Calculated properties

amorphous HfO2 with 6.7 OH groups/nm², surface O atom (bonded to H and Hf, and to Hf of the adsorbate; 0.9 Å below the adsorbate-free surface's top heavy atom) beside the adsorbed product of the step O-HfCl3* + H2O → O-HfCl2(OH)* + HCl (earlier: HfCl4 binds at O-H and loses Cl as HCl), adsorbed at an areal density of 0.84/nm² | HSE06 ΔSCF on r2SCAN+rVV10 geometries (remark: its lab check passed, but had no case like this; one small patch, and a learned potential made the glass; the product may have lower forms) | O 1s core ionization energy (relative to the vacuum level of the surface with no adsorbate, calibrated using one experimental peak) 536.62 eV | O 1s CLS relative to the substrate component 2.28 eV
amorphous SiO2 with 4.1 OH groups/nm², O atom (in a molecule with no bond to the surface; bonded to C; one of 3 alike) of intact adsorbed tricarbonyl(1,3-cyclohexadiene)ruthenium, adsorbed at an areal density of 0.69/nm² | PBEsol ΔSCF on r2SCAN+rVV10 geometries (remark: its lab check passed, but had no case like this; one small patch, and a learned potential made the glass; the surface is metastable, as it has a lower form) | O 1s core ionization energy (relative to the vacuum level of the surface with no adsorbate, calibrated using one experimental peak) 538.69 eV | O 1s CLS relative to the substrate component 0.53 eV
hydroxyl-terminated α-Al2O3(0001) at a bridging OH coverage of 15.3 nm⁻², O atom (bonded to H and C) of intact adsorbed CF3COOH, adsorbed at an areal density of 0.73/nm² | HSE06 ΔSCF on r2SCAN+rVV10 geometries (remark: its lab check passed, but had no case like this; partly dissociated, with a bond stretched by over 18%) | O 1s core ionization energy (relative to the vacuum level of the surface with no adsorbate, calibrated using one experimental peak) 537.10 eV | O 1s CLS relative to the substrate component 2.94 eV